Relaxed structures from a DFT study of Sn on Al's site at the threading edge (a-type) dislocation in AlN (P63mc)

They can include metastable forms and reference structures, such as a clean host or a free molecule. Learned potentials proposed many of the starting structures, and made any amorphous part.

The defect in the dipole's cell (Al339N340Sn, charge +1), relaxed in r2SCAN:
680
Lattice="26.4386 0 -0.0002 1.6211 26.9622 -0.0001 0 0 9.9566" pbc="T T T"
Al 18.096 19.358 0.014
Al 15.1 19.541 0.001
Al 20.062 22.031 0.035
Al 16.922 22.146 0.005
N 8.99 9.064 1.818
N 22.213 16.191 1.836
N 23.543 19.009 1.82
N 20.937 19.091 1.81
N 18.9 0.204 1.903
N 22.171 0.164 1.9
N 25.47 0.255 1.897
N 2.357 0.418 1.896
N 15.588 0.37 1.902
N 5.681 0.59 1.898
N 12.268 0.566 1.901
N 8.975 0.663 1.901
N 20.556 2.828 1.895
N 23.793 2.833 1.894
N 0.627 2.93 1.894
N 17.309 2.911 1.897
N 3.943 3.097 1.896
N 14.01 3.083 1.899
N 7.305 3.303 1.9
N 10.657 3.3 1.901
N 18.999 5.524 1.891
N 22.18 5.481 1.889
N 25.37 5.519 1.89
N 2.156 5.641 1.894
N 15.793 5.648 1.897
N 5.451 5.857 1.903
N 12.511 5.866 1.904
N 8.987 6.249 1.93
N 20.659 8.189 1.881
N 23.724 8.179 1.879
N 17.616 8.294 1.882
N 26.78 8.269 1.879
N 3.341 8.458 1.876
N 14.632 8.483 1.879
N 6.217 8.746 1.853
N 11.763 8.761 1.855
N 22.198 10.876 1.871
N 25.186 10.928 1.87
N 19.218 10.961 1.875
N 1.693 11.117 1.873
N 16.283 11.161 1.879
N 4.597 11.369 1.868
N 13.381 11.394 1.871
N 7.492 11.622 1.855
N 10.486 11.629 1.855
N 20.728 13.605 1.863
N 23.683 13.574 1.858
N 17.825 13.842 1.879
N 26.598 13.774 1.868
N 3.066 14.023 1.872
N 14.913 14.062 1.878
N 5.993 14.238 1.868
N 8.989 14.316 1.867
N 11.984 14.254 1.871
N 25.082 16.407 1.857
N 19.357 16.504 1.879
N 1.532 16.682 1.872
N 16.448 16.737 1.885
N 4.475 16.88 1.874
N 13.499 16.908 1.881
N 7.475 16.986 1.874
N 10.498 16.994 1.876
N 26.341 19.327 1.87
N 18.079 19.389 1.895
N 2.864 19.512 1.877
N 5.904 19.631 1.88
N 15.097 19.555 1.89
N 8.98 19.68 1.882
N 12.054 19.654 1.885
N 20.278 21.904 1.89
N 24.042 21.868 1.859
N 27.355 22.044 1.895
N 16.961 22.122 1.907
N 4.166 22.209 1.891
N 7.372 22.309 1.89
N 10.558 22.33 1.892
N 13.743 22.267 1.898
N 22.148 24.446 1.913
N 25.499 24.538 1.902
N 18.789 24.619 1.907
N 2.398 24.714 1.896
N 15.471 24.822 1.903
N 5.698 24.876 1.895
N 12.205 24.948 1.899
N 8.961 24.965 1.896
Sn 22.263 20.722 2.348
Al 22.222 17.9 2.447
Al 18.919 2.022 2.476
Al 22.175 1.979 2.474
Al 25.449 2.058 2.474
Al 2.317 2.213 2.475
Al 15.626 2.179 2.476
Al 5.653 2.394 2.475
Al 12.3 2.377 2.476
Al 8.979 2.48 2.476
Al 20.58 4.63 2.475
Al 23.782 4.634 2.475
Al 0.569 4.725 2.476
Al 17.37 4.714 2.477
Al 3.842 4.886 2.478
Al 14.111 4.88 2.479
Al 7.201 5.095 2.499
Al 10.758 5.097 2.497
Al 19.103 7.322 2.479
Al 22.189 7.277 2.477
Al 25.282 7.314 2.477
Al 1.912 7.432 2.479
Al 16.051 7.443 2.481
Al 4.91 7.623 2.482
Al 13.066 7.635 2.483
Al 7.737 7.931 2.488
Al 10.248 7.939 2.49
Al 20.685 9.977 2.476
Al 23.708 9.966 2.474
Al 17.691 10.089 2.479
Al 26.715 10.061 2.475
Al 3.229 10.255 2.474
Al 14.75 10.283 2.477
Al 6.129 10.522 2.471
Al 11.853 10.537 2.472
Al 8.991 10.763 2.47
Al 22.199 12.648 2.471
Al 19.217 12.741 2.477
Al 25.192 12.704 2.471
Al 1.686 12.909 2.471
Al 16.3 12.959 2.477
Al 4.594 13.156 2.471
Al 13.389 13.181 2.475
Al 7.509 13.372 2.474
Al 10.471 13.379 2.476
Al 23.703 15.325 2.466
Al 20.711 15.36 2.473
Al 17.828 15.632 2.48
Al 26.607 15.556 2.468
Al 3.065 15.814 2.472
Al 14.918 15.853 2.48
Al 6.003 16.01 2.475
Al 11.974 16.027 2.478
Al 8.988 16.084 2.476
Al 25.031 18.176 2.461
Al 19.429 18.284 2.489
Al 1.449 18.472 2.472
Al 16.526 18.526 2.488
Al 4.419 18.663 2.474
Al 13.543 18.691 2.481
Al 7.454 18.765 2.475
Al 10.507 18.774 2.477
Al 18.5 21.135 2.474
Al 25.818 21.056 2.461
Al 2.607 21.282 2.467
Al 15.29 21.333 2.478
Al 5.8 21.412 2.471
Al 12.125 21.438 2.477
Al 8.968 21.464 2.474
Al 20.426 23.717 2.476
Al 23.868 23.663 2.471
Al 27.224 23.83 2.471
Al 17.07 23.917 2.481
Al 4.09 23.995 2.472
Al 7.348 24.098 2.473
Al 10.575 24.121 2.476
Al 13.802 24.059 2.478
Al 22.152 26.29 2.476
Al 25.465 26.35 2.473
Al 18.83 26.44 2.474
Al 2.353 26.508 2.473
Al 15.507 26.627 2.477
Al 5.673 26.671 2.473
Al 8.96 26.767 2.474
Al 12.221 26.752 2.475
N 7.706 7.841 4.341
N 10.279 7.845 4.342
N 8.992 10.733 4.327
N 7.518 13.352 4.35
N 20.698 15.347 4.348
N 23.707 15.312 4.339
N 22.202 17.886 4.306
N 25.026 18.15 4.332
N 18.918 2.037 4.387
N 22.173 1.991 4.386
N 25.447 2.077 4.384
N 2.317 2.24 4.385
N 15.624 2.203 4.387
N 5.657 2.421 4.39
N 12.297 2.401 4.392
N 8.979 2.502 4.391
N 20.581 4.64 4.379
N 23.781 4.645 4.378
N 0.565 4.741 4.379
N 17.374 4.726 4.382
N 3.837 4.907 4.384
N 14.117 4.897 4.386
N 7.218 5.128 4.392
N 10.746 5.126 4.393
N 19.108 7.319 4.37
N 22.189 7.278 4.369
N 25.276 7.314 4.368
N 1.898 7.425 4.366
N 16.067 7.432 4.369
N 4.879 7.599 4.36
N 13.1 7.607 4.363
N 20.682 9.97 4.364
N 23.708 9.961 4.362
N 26.72 10.049 4.362
N 17.685 10.074 4.366
N 3.235 10.235 4.362
N 14.747 10.263 4.366
N 6.134 10.493 4.352
N 11.851 10.508 4.353
N 22.196 12.64 4.355
N 19.204 12.727 4.362
N 25.202 12.691 4.355
N 1.701 12.889 4.36
N 16.289 12.941 4.368
N 4.609 13.135 4.359
N 13.378 13.161 4.364
N 10.466 13.36 4.351
N 26.618 15.538 4.353
N 17.826 15.623 4.369
N 3.075 15.796 4.362
N 14.913 15.837 4.371
N 6.011 15.997 4.36
N 11.97 16.014 4.365
N 8.989 16.074 4.361
N 19.46 18.299 4.375
N 1.437 18.458 4.363
N 16.545 18.519 4.381
N 4.414 18.657 4.368
N 13.55 18.685 4.376
N 7.453 18.763 4.369
N 10.51 18.771 4.372
N 25.758 21.068 4.394
N 18.507 21.162 4.39
N 2.585 21.292 4.384
N 15.301 21.34 4.39
N 5.792 21.422 4.38
N 12.132 21.445 4.383
N 8.968 21.473 4.379
N 23.837 23.629 4.399
N 20.407 23.721 4.392
N 27.211 23.848 4.387
N 17.073 23.936 4.398
N 4.085 24.016 4.384
N 7.348 24.117 4.383
N 10.577 24.137 4.385
N 13.806 24.075 4.39
N 22.146 26.292 4.395
N 25.457 26.36 4.389
N 2.35 26.535 4.386
N 18.826 26.467 4.388
N 5.674 26.698 4.386
N 15.506 26.651 4.391
N 8.963 26.789 4.387
N 12.222 26.773 4.389
N 22.454 20.631 4.492
Al 5.438 5.867 4.938
Al 12.523 5.875 4.938
Al 8.985 6.308 4.859
Al 8.991 9.005 4.94
Al 18.897 0.24 4.967
Al 22.174 0.193 4.964
Al 25.476 0.285 4.963
Al 15.575 0.413 4.966
Al 2.361 0.451 4.963
Al 5.683 0.617 4.962
Al 12.26 0.595 4.964
Al 8.973 0.686 4.962
Al 17.307 2.938 4.962
Al 20.558 2.851 4.963
Al 23.797 2.857 4.961
Al 0.629 2.958 4.96
Al 3.944 3.125 4.958
Al 14.006 3.113 4.96
Al 7.305 3.332 4.953
Al 10.653 3.328 4.953
Al 19.004 5.537 4.96
Al 22.182 5.494 4.96
Al 25.368 5.533 4.958
Al 2.148 5.654 4.954
Al 15.802 5.659 4.956
Al 20.66 8.187 4.963
Al 23.725 8.179 4.962
Al 17.619 8.286 4.964
Al 26.778 8.264 4.962
Al 3.336 8.444 4.962
Al 14.638 8.466 4.964
Al 6.222 8.711 4.953
Al 11.759 8.724 4.954
Al 19.21 10.946 4.966
Al 22.198 10.866 4.964
Al 25.194 10.916 4.963
Al 1.705 11.097 4.961
Al 16.273 11.14 4.965
Al 4.611 11.345 4.96
Al 13.368 11.368 4.963
Al 7.504 11.592 4.958
Al 10.475 11.599 4.959
Al 20.72 13.587 4.966
Al 23.69 13.557 4.961
Al 17.811 13.818 4.967
Al 26.615 13.75 4.96
Al 3.084 13.998 4.96
Al 14.896 14.036 4.967
Al 6.008 14.216 4.962
Al 11.97 14.231 4.965
Al 8.989 14.298 4.962
Al 22.214 16.177 4.951
Al 25.092 16.377 4.956
Al 19.357 16.478 4.97
Al 1.544 16.657 4.962
Al 16.438 16.712 4.975
Al 4.485 16.862 4.965
Al 13.489 16.888 4.972
Al 7.478 16.974 4.965
Al 10.494 16.982 4.967
Al 23.521 18.965 4.953
Al 21.011 19.065 5.038
Al 26.317 19.295 4.968
Al 18.094 19.37 4.993
Al 2.853 19.499 4.969
Al 15.1 19.541 4.981
Al 5.9 19.628 4.968
Al 12.053 19.648 4.972
Al 8.978 19.679 4.968
Al 24.008 21.827 4.999
Al 16.918 22.147 4.986
Al 27.351 22.06 4.967
Al 4.163 22.224 4.966
Al 7.371 22.321 4.966
Al 10.555 22.34 4.968
Al 13.733 22.279 4.973
Al 22.145 24.476 4.976
Al 25.503 24.559 4.968
Al 2.402 24.744 4.966
Al 18.752 24.691 4.981
Al 5.701 24.9 4.965
Al 15.455 24.855 4.973
Al 8.96 24.985 4.965
Al 12.199 24.969 4.967
Al 20.014 22.053 5.109
N 6.217 8.746 6.832
N 11.763 8.762 6.833
N 8.99 9.064 6.796
N 22.198 10.877 6.849
N 25.186 10.928 6.848
N 4.597 11.368 6.846
N 13.382 11.395 6.849
N 7.492 11.622 6.833
N 10.486 11.629 6.834
N 20.729 13.609 6.842
N 23.683 13.574 6.836
N 26.6 13.771 6.846
N 3.066 14.022 6.85
N 5.993 14.237 6.846
N 8.989 14.316 6.845
N 11.984 14.254 6.849
N 22.217 16.196 6.806
N 25.087 16.4 6.834
N 23.565 19.009 6.811
N 26.349 19.323 6.847
N 18.898 0.209 6.882
N 22.168 0.161 6.879
N 25.466 0.25 6.876
N 2.356 0.417 6.875
N 15.582 0.381 6.88
N 5.68 0.59 6.876
N 12.266 0.569 6.88
N 8.975 0.663 6.879
N 20.557 2.829 6.873
N 23.792 2.832 6.872
N 0.626 2.929 6.873
N 17.308 2.913 6.876
N 3.943 3.096 6.874
N 14.008 3.087 6.877
N 7.304 3.303 6.878
N 10.656 3.301 6.879
N 18.999 5.525 6.87
N 22.18 5.481 6.867
N 25.369 5.518 6.868
N 2.156 5.64 6.872
N 15.792 5.649 6.875
N 5.451 5.857 6.881
N 12.51 5.867 6.883
N 8.987 6.249 6.909
N 20.659 8.19 6.859
N 23.724 8.179 6.858
N 17.616 8.295 6.861
N 26.78 8.269 6.857
N 3.341 8.457 6.855
N 14.632 8.484 6.858
N 19.218 10.963 6.853
N 1.693 11.116 6.851
N 16.284 11.163 6.857
N 17.828 13.848 6.857
N 14.914 14.063 6.856
N 19.367 16.521 6.855
N 1.534 16.681 6.851
N 16.449 16.739 6.863
N 4.476 16.88 6.852
N 13.5 16.907 6.859
N 7.476 16.986 6.852
N 10.498 16.994 6.855
N 20.997 19.181 6.887
N 18.08 19.402 6.87
N 2.867 19.512 6.855
N 5.905 19.631 6.858
N 15.098 19.555 6.869
N 8.98 19.68 6.86
N 12.054 19.653 6.864
N 23.998 21.793 6.905
N 20.113 21.959 6.907
N 27.356 22.041 6.871
N 16.928 22.127 6.887
N 4.166 22.209 6.869
N 7.372 22.309 6.868
N 10.556 22.33 6.87
N 13.735 22.268 6.875
N 22.132 24.441 6.892
N 25.487 24.521 6.881
N 2.396 24.712 6.875
N 18.769 24.654 6.889
N 15.465 24.828 6.882
N 5.698 24.875 6.873
N 12.203 24.95 6.877
N 8.96 24.966 6.874
Al 6.129 10.522 7.449
Al 8.991 10.763 7.448
Al 22.199 12.649 7.449
Al 25.192 12.704 7.449
Al 1.687 12.908 7.45
Al 4.595 13.156 7.45
Al 23.703 15.326 7.443
Al 20.715 15.368 7.449
Al 26.61 15.552 7.447
Al 22.231 17.904 7.425
Al 25.045 18.166 7.439
Al 22.54 20.516 7.406
Al 25.813 21.053 7.434
Al 2.606 21.282 7.445
Al 5.799 21.412 7.449
Al 23.84 23.62 7.445
Al 27.219 23.825 7.448
Al 4.089 23.994 7.45
Al 25.458 26.338 7.45
Al 18.919 2.024 7.454
Al 22.174 1.977 7.452
Al 25.447 2.055 7.452
Al 2.316 2.212 7.453
Al 15.624 2.184 7.455
Al 5.653 2.394 7.453
Al 12.298 2.379 7.455
Al 8.978 2.48 7.454
Al 20.58 4.631 7.454
Al 23.782 4.633 7.453
Al 0.569 4.724 7.454
Al 17.37 4.715 7.455
Al 3.842 4.886 7.457
Al 14.11 4.882 7.457
Al 7.2 5.095 7.477
Al 10.757 5.098 7.476
Al 19.103 7.323 7.457
Al 22.189 7.277 7.455
Al 25.281 7.314 7.455
Al 1.912 7.431 7.458
Al 16.051 7.444 7.46
Al 4.91 7.623 7.46
Al 13.066 7.636 7.461
Al 7.737 7.931 7.467
Al 10.248 7.939 7.468
Al 20.685 9.978 7.454
Al 23.707 9.967 7.453
Al 17.691 10.09 7.457
Al 26.715 10.06 7.453
Al 3.23 10.254 7.452
Al 14.751 10.284 7.455
Al 11.854 10.537 7.451
Al 19.218 12.744 7.454
Al 16.302 12.962 7.455
Al 13.389 13.182 7.454
Al 7.509 13.372 7.453
Al 10.472 13.379 7.454
Al 17.836 15.642 7.457
Al 3.067 15.813 7.45
Al 14.92 15.854 7.458
Al 6.004 16.01 7.453
Al 11.975 16.026 7.457
Al 8.988 16.084 7.454
Al 19.459 18.319 7.452
Al 1.454 18.471 7.451
Al 16.535 18.53 7.465
Al 4.421 18.663 7.452
Al 13.544 18.69 7.459
Al 7.454 18.765 7.453
Al 10.508 18.774 7.455
Al 18.487 21.161 7.456
Al 15.281 21.335 7.458
Al 12.122 21.438 7.455
Al 8.967 21.464 7.452
Al 20.396 23.704 7.455
Al 17.065 23.922 7.455
Al 7.348 24.098 7.452
Al 10.574 24.122 7.454
Al 13.799 24.06 7.456
Al 22.148 26.283 7.452
Al 2.351 26.506 7.451
Al 18.823 26.453 7.455
Al 15.505 26.631 7.455
Al 5.672 26.671 7.451
Al 8.96 26.767 7.452
Al 12.22 26.753 7.454
N 19.108 7.319 9.349
N 22.189 7.277 9.348
N 25.277 7.314 9.346
N 1.898 7.425 9.344
N 16.066 7.432 9.347
N 4.879 7.599 9.339
N 13.1 7.607 9.341
N 7.706 7.841 9.319
N 10.279 7.845 9.32
N 20.682 9.969 9.342
N 23.709 9.96 9.34
N 26.72 10.048 9.34
N 17.685 10.073 9.344
N 3.236 10.235 9.34
N 14.747 10.262 9.344
N 6.134 10.493 9.33
N 11.851 10.508 9.332
N 8.992 10.733 9.305
N 22.197 12.637 9.333
N 19.202 12.724 9.339
N 25.204 12.688 9.333
N 1.702 12.889 9.338
N 16.287 12.939 9.345
N 4.609 13.135 9.337
N 13.377 13.161 9.342
N 7.518 13.352 9.328
N 10.465 13.36 9.33
N 20.697 15.341 9.326
N 23.711 15.303 9.318
N 26.619 15.536 9.333
N 17.822 15.618 9.346
N 3.076 15.796 9.34
N 14.912 15.837 9.349
N 6.011 15.997 9.339
N 11.969 16.014 9.343
N 8.989 16.074 9.339
N 22.225 17.849 9.276
N 25.035 18.147 9.311
N 19.439 18.275 9.332
N 1.441 18.458 9.343
N 4.416 18.657 9.347
N 7.454 18.763 9.348
N 18.918 2.038 9.366
N 22.174 1.993 9.364
N 25.448 2.078 9.361
N 2.317 2.24 9.363
N 15.624 2.203 9.367
N 5.657 2.421 9.368
N 12.297 2.401 9.37
N 8.979 2.502 9.369
N 20.581 4.64 9.358
N 23.781 4.646 9.356
N 0.565 4.741 9.357
N 17.374 4.726 9.36
N 3.838 4.907 9.362
N 14.117 4.897 9.365
N 7.218 5.128 9.371
N 10.746 5.126 9.371
N 16.543 18.518 9.36
N 13.549 18.684 9.355
N 10.51 18.771 9.35
N 22.512 20.595 9.382
N 25.78 21.067 9.366
N 18.505 21.156 9.396
N 2.588 21.292 9.362
N 15.301 21.34 9.373
N 5.793 21.423 9.358
N 12.132 21.445 9.362
N 8.969 21.473 9.358
N 23.839 23.643 9.366
N 20.41 23.736 9.382
N 27.212 23.849 9.366
N 17.075 23.934 9.376
N 4.086 24.017 9.363
N 7.349 24.117 9.362
N 10.577 24.137 9.363
N 13.806 24.075 9.368
N 22.148 26.297 9.373
N 25.458 26.363 9.366
N 2.351 26.535 9.364
N 18.825 26.469 9.373
N 5.675 26.698 9.365
N 15.507 26.65 9.37
N 8.963 26.789 9.365
N 12.222 26.773 9.367
Al 8.985 6.308 9.838
Al 18.898 0.241 9.943
Al 22.176 0.195 9.94
Al 25.476 0.287 9.94
Al 15.575 0.412 9.945
Al 2.361 0.451 9.941
Al 5.683 0.617 9.94
Al 12.26 0.595 9.942
Al 8.973 0.686 9.94
Al 17.307 2.938 9.94
Al 20.558 2.852 9.941
Al 23.797 2.858 9.939
Al 0.629 2.958 9.938
Al 3.944 3.126 9.937
Al 14.006 3.113 9.938
Al 7.305 3.332 9.931
Al 10.654 3.328 9.932
Al 19.003 5.536 9.938
Al 22.182 5.494 9.939
Al 25.368 5.533 9.937
Al 2.148 5.654 9.933
Al 15.802 5.659 9.934
Al 5.439 5.867 9.916
Al 12.522 5.875 9.916
Al 20.659 8.186 9.941
Al 23.725 8.178 9.94
Al 17.618 8.286 9.942
Al 26.779 8.264 9.94
Al 3.336 8.443 9.94
Al 14.638 8.465 9.942
Al 6.222 8.711 9.931
Al 11.759 8.724 9.933
Al 8.991 9.005 9.918
Al 19.209 10.944 9.944
Al 22.198 10.864 9.942
Al 25.195 10.914 9.941
Al 1.705 11.097 9.939
Al 16.272 11.139 9.943
Al 4.611 11.345 9.938
Al 13.368 11.368 9.941
Al 7.504 11.592 9.937
Al 10.475 11.599 9.938
Al 20.719 13.581 9.943
Al 23.692 13.551 9.94
Al 26.616 13.749 9.938
Al 17.81 13.815 9.944
Al 3.085 13.998 9.939
Al 14.896 14.035 9.945
Al 6.009 14.216 9.94
Al 11.969 14.231 9.943
Al 8.989 14.298 9.94
Al 22.217 16.158 9.936
Al 25.093 16.376 9.935
Al 19.352 16.469 9.944
Al 1.544 16.656 9.94
Al 4.486 16.862 9.943
Al 13.488 16.888 9.95
Al 7.479 16.974 9.943
Al 10.494 16.982 9.945
Al 21.007 19.027 9.907
Al 23.522 18.959 9.92
Al 26.321 19.296 9.945
Al 2.855 19.5 9.947
Al 5.901 19.628 9.946
Al 8.978 19.679 9.946
Al 24.026 21.824 9.89
Al 27.356 22.06 9.944
Al 4.165 22.224 9.944
Al 7.371 22.321 9.945
Al 10.555 22.34 9.947
Al 22.155 24.483 9.945
Al 25.503 24.562 9.939
Al 2.403 24.745 9.943
Al 5.701 24.901 9.943
Al 15.457 24.853 9.949
Al 8.96 24.986 9.943
Al 12.199 24.969 9.945
Al 16.437 16.71 9.951
Al 12.053 19.648 9.95
Al 13.734 22.279 9.952
Al 18.756 24.687 9.951
